DFT results

We ran r2SCAN+rVV10+SOC on Li2TeI6 [R-3] and found that its calculated VBM–CBM gap is 1.66 eV.

When the (001) surface of TiTaO4 [P21/c] (10.1 Å film) is calculated with r2SCAN+rVV10, the magnetic moment is 0.17 μB per atom.